ordered Sn0.1Si0.4Ge0.5 in I-4 by LDA → formation enthalpy 0.03 eV/atom
PdCoSi2 in P2_1, (001) surface plane, 4.6 Å film by PET-OMat-S (machine-learned potential) → surface formation energy 0.88 J/m^2
ordered In0.8Al0.2Sb in I-4 by PET-OMat-S (machine-learned potential) → formation enthalpy -0.12 eV/atom
AlCuCo in F-43m, (110) surface plane, 3.9 Å film by PBEsol → average nearest-neighbour interatomic distance 2.366 Å, separation of the film's two opposite outermost atomic planes 2.631 Å, minimum atomic pair distance r_min 2.361 Å
ordered GaP0.2As0.8 in Cm, neutral V_As (site 4 of 4), 30-atom cell by PBE → mean radial displacement of the defect's first coordination shell (positive outward) -0.261 Å, max. displacement of host atoms 0.432 Å
AuNi2 in C2/m, (100) surface plane, 6.5 Å film by LDA → workfunction 5.32 eV
CSi7 in R3m, Al_C, 1 in 4 by PBEsol → lattice parameter a 3.749 Å, cell parameter along the c axis 36.20 Å, mean dopant–nearest-neighbour distance 2.444 Å, ΔV/V (per-atom volumes) 4.393 %
ordered Hf0.5Zr0.5S2 in Imma by PET-MAD-S 1.6 (machine-learned potential) → V/N 23.5 Å^3/atom